DFT results

formula, symmetry, system, functional, remark, result
solid Co(tmeda)(C3H9SSi)2 (C3H9SSi has SMILES C[Si](C)(C)[S-]), -, "molecular solid, C2/c, 6 f.u. per primitive cell", rev-vdW-DF2, this method missed its lab check on differences between like compounds; this functional's sublimation energies depend on the pseudopotentials, "sublimation energy excluding zero-point and thermal contributions 140.6 kJ/mol; ΔH_subl at 298 K (est., static energy less 2RT) 135.7 kJ/mol; rigid-molecule static sublimation energy (in-crystal molecular geometry) 148.7 kJ/mol; intramolecular energy change on going from the crystal conformation to the relaxed gas-phase conformation -8.1 kJ/mol"
alpha-Al2O3, R-3c, "Ca on Al's site next to Si on Al's site, in its lowest form at each charge", DD-r2SCAN, the supercell may bias an open shell's anisotropy; not checked against measurements, "dΔE_f/dε for (001) in-plane biaxial strain (positive in tension), q = +1, ε_F = 0 at the VBM -191 meV/%; dE_f/dε for uniaxial stress ∥ [100] (ε > 0 in tension, q = +1, E_F = E_VBM, min. over orientations) -101 meV/%; maximum strain derivative of the defect formation energy over orientations, uniaxial tension along [100], charge state +1, Fermi level at the VBM -45 meV/%"